Simulation summary

Measurements on MnAl (τ, P4/mmm) find an ordered moment of 1.94 μB (for Mn). When MnAl (space group #221) is calculated with DFT-r2SCAN, the density of states within about 0.2 eV of the Fermi energy is 0.515 states/eV per atom, the average band velocity magnitude at E_F is 5.565 10⁵ m/s, the spin polarisation near the Fermi level is -39.41 % and the maximum local spin moment is 3.275 μB.